Calculated properties

Task: estimate the r2SCAN result for YPdAl5 (P4/mmm).
Answer: bulk modulus 96 GPa

Task: estimate the r2SCAN result for Pd5Si3 (Cmmm, orthorhombic).
Answer: volume per atom 14.2 Å³ per atom

Q: What does HSE06 give for Ag4TeSeS6 (P1)?
A: The photon energy at which the absorption coefficient reaches 10 μm⁻¹ is 2.663 eV, the reflectivity at 589 nm is 25.50 %, the refractive index at 589 nm is 3.040, the k at 589 nm is 0.001, the refractive index at 193 nm is 2.211 and the k at 193 nm is 1.444.

Q: What does r²SCAN+D3(BJ) give for C7H5P (Pc, monoclinic) (lattice fixed to that of C7H5As)?
A: The bulk modulus is 6 GPa.